[DFT (PBEsol)] LN [C2/c]: minimum interatomic distance = 1.886 angstrom